DFT results

Within r²SCAN+D4, Ge4SeS3 (space group P-1, no. 2) is found to have a density of 4.40 g/cm³ and an energy above competing phases of 21 meV/atom.
Within r²SCAN+U, Ba2LaCu2NbO8 (space group I4/mcm) is found to have a density of 6.65 g/cm³ and an energy above competing phases of -18 meV/atom.
When Tl2SnTe5 (I4/mcm) is measured, the density is 7.54 g/cm³ (tetragonal, directly measured density). Within r²SCAN+rVV10, Tl2SnTe5 (space group I4/mcm, no. 140) is found to have a density of 7.25 g/cm³, an energy above competing phases of -1 meV/atom, a cohesive energy of 2.82 eV/atom and a states at Fermi level of 0.02 per eV per atom.
Experiment gives MnUO4 (Imma) a density of 7.57 g/cm³ (X-ray density). MnUO4 (space group Imma) was studied in r²SCAN+U, where its density equals 7.59 g/cm³ and its energy above competing phases equals -19 meV/atom.
Ba3Ir(CN)3 (space group P63/m, no. 176) was studied in r²SCAN, where its density equals 5.26 g/cm³, its energy above competing phases equals -126 meV/atom and its cohesive energy equals 5.82 eV/atom.
Sr2NiIr2 (space group P4/mbm) was studied in r²SCAN, where its density equals 9.81 g/cm³, its energy above competing phases equals 280 meV/atom, its cohesive energy equals 4.51 eV/atom and its states at Fermi level equals 0.59 per eV per atom.
Within r²SCAN, Cu3Mn3Te8 (space group R-3m, no. 166) is found to have a density of 6.47 g/cm³, an energy above competing phases of 35 meV/atom, a cohesive energy of 3.09 eV/atom and a states at Fermi level of 0.57 per eV per atom.
gadolinium indate (GdInO3) (space group P63cm, no. 185) was studied in r²SCAN, where its density equals 7.38 g/cm³, its energy above competing phases equals -5 meV/atom and its cohesive energy equals 5.78 eV/atom.
Within r²SCAN, Ba2Sr3Bi3 (space group P63/mcm) is found to have a density of 5.79 g/cm³, an energy above competing phases of 17 meV/atom, a cohesive energy of 3.13 eV/atom and a states at Fermi level of 0.13 per eV per atom.
Within r²SCAN, Ba2PtAl (space group Amm2, no. 38) is found to have a density of 6.16 g/cm³, an energy above competing phases of 110 meV/atom, a cohesive energy of 3.95 eV/atom and a states at Fermi level of 0.82 per eV per atom.
NbS2BrCl (space group P-1, no. 2) was studied in r²SCAN+rVV10, where its density equals 3.91 g/cm³, its energy above competing phases equals 1 meV/atom and its cohesive energy equals 4.29 eV/atom.
ditungsten trinitride (W2N3) (space group P63/mmc, no. 194) was studied in r²SCAN, where its density equals 11.80 g/cm³, its energy above competing phases equals 376 meV/atom, its cohesive energy equals 6.25 eV/atom and its states at Fermi level equals 0.37 per eV per atom.
Within HSE, La6Ge3N2 (space group I4/mmm, no. 139) is found to have a density of 5.98 g/cm³ and an energy above competing phases of 44 meV/atom.
Hf4C3O (space group Cmmm, no. 65) was studied in r²SCAN, where its density equals 12.92 g/cm³, its energy above competing phases equals 27 meV/atom, its cohesive energy equals 7.93 eV/atom and its states at Fermi level equals 0.20 per eV per atom.
Within r²SCAN+rVV10, TaCo3Ga2 (space group P-3m1, no. 164) is found to have a density of 11.10 g/cm³, an energy above competing phases of 34 meV/atom, a cohesive energy of 5.19 eV/atom and a states at Fermi level of 0.21 per eV per atom.
In the lab, CuGaSe2 (I-42d) shows a density of 5.56 g/cm³ (chalcopyrite) and a cohesive energy of 3.456 eV per atom (mass spectrometry). chalcopyrite copper gallium diselenide was studied in r²SCAN+rVV10, where its density equals 5.61 g/cm³, its energy above competing phases equals -40 meV/atom and its cohesive energy equals 3.69 eV/atom.
Sc2GeTe4 (space group P2/m, no. 10) was studied in r²SCAN+rVV10, where its density equals 5.49 g/cm³, its energy above competing phases equals 62 meV/atom and its cohesive energy equals 4.20 eV/atom.
SmAu2Si2 (space group I4/mmm, no. 139) was studied in r²SCAN, where its density equals 10.67 g/cm³, its energy above competing phases equals -17 meV/atom and its states at Fermi level equals 0.24 per eV per atom.
Within r²SCAN, Y6AlSi2 (space group Immm, no. 71) is found to have a density of 4.36 g/cm³, an energy above competing phases of 6 meV/atom, a cohesive energy of 4.75 eV/atom and a states at Fermi level of 0.61 per eV per atom.
Within r²SCAN, LuMoO4 (space group P-1, no. 2) is found to have a density of 7.42 g/cm³, an energy above competing phases of 69 meV/atom and a cohesive energy of 6.38 eV/atom.
Within r²SCAN+U, Ni5GeO4(BO3)2 (space group Pmc21) is found to have a density of 5.44 g/cm³ and an energy above competing phases of 48 meV/atom.
Within r²SCAN, Ho2HgPb3 (space group Amm2, no. 38) is found to have a density of 11.78 g/cm³, an energy above competing phases of 38 meV/atom and a states at Fermi level of 0.55 per eV per atom.
AgHg2InS4 (space group Pmn21) was studied in r²SCAN, where its density equals 6.16 g/cm³, its energy above competing phases equals 18 meV/atom and its cohesive energy equals 2.64 eV/atom.
As measured, Ni3N (hexagonal, P6322) has a density of 7.66 g/cm³. Within r²SCAN, epsilon-nickel nitride is found to have a density of 8.22 g/cm³, an energy above competing phases of 31 meV/atom, a cohesive energy of 4.66 eV/atom and a states at Fermi level of 0.53 per eV per atom.
Within GGA-PBEsol, chalcopyrite CdSnSb2 is found to have a density of 5.75 g/cm³, an energy above competing phases of 27 meV/atom and a states at Fermi level of 0.00 per eV per atom.
Within r²SCAN, YNiAl3 (space group Pnma, no. 62) is found to have a density of 4.38 g/cm³, a cohesive energy of 4.54 eV/atom and a states at Fermi level of 0.371 per eV per atom.
Ag2SnSeS2 (space group Cmc21, no. 36) was studied in r²SCAN+rVV10, where its density equals 5.26 g/cm³, its energy above competing phases equals 40 meV/atom and its cohesive energy equals 3.39 eV/atom.
Within r²SCAN, HfTaAs (space group Pnma, no. 62) is found to have a density of 13.51 g/cm³, an energy above competing phases of -24 meV/atom, a cohesive energy of 6.52 eV/atom and a states at Fermi level of 0.46 per eV per atom.
NiAs-type nickel bismuthide was studied in r²SCAN, where its density equals 11.56 g/cm³, its energy above competing phases equals 24 meV/atom, its cohesive energy equals 3.44 eV/atom and its states at Fermi level equals 0.63 per eV per atom.
Ca3Pr3Si4 (space group Amm2, no. 38) was studied in r²SCAN, where its density equals 4.09 g/cm³, its energy above competing phases equals 24 meV/atom and its states at Fermi level equals 0.45 per eV per atom.
Er2SI2 (space group R-3m) was studied in rev-vdW-DF2, where its density equals 7.22 g/cm³, its energy above competing phases equals -66 meV/atom and its states at Fermi level equals 0.26 per eV per atom.
Sr2Zn5Si3 (space group P4mm, no. 99) was studied in r²SCAN, where its density equals 5.10 g/cm³, its energy above competing phases equals 3 meV/atom, its cohesive energy equals 2.85 eV/atom and its states at Fermi level equals 0.25 per eV per atom.